{"compound": "rhombohedral GeO₁₂P₃Sb", "space_group": "R3̄", "system": "point defect Agᵢ", "method": "r2SCAN", "change in total magnetization of the cell upon insertion of one Ag atom [μB]": 0.00}